First-principles data

InGaZnO$_4$ (space group R3m) doped with 1.4×10²¹ cm⁻³ Se on 11.1% of the Ga sites, host crystal with unmixed Ga and Zn layers at its undoped r2SCAN lattice constants, regularly spaced neutral dopants on sites with mirror symmetry only, without spin-orbit effects by HSE06 on r2SCAN geometries (remark: not checked against measurements; another form is close in energy, and other methods may prefer it) -> calculated mean energy of the majority-spin Se p level in the gap (above the valence band edge) 1.13 eV, calculated bottom of the majority-spin Se p level in the gap (above the valence band edge) 1.12 eV, calculated top of the majority-spin Se p level in the gap (above the valence band edge) 1.14 eV, filling of the majority-spin Se p level in the gap 100 %, share on Se of the majority-spin Se p level in the gap 44 %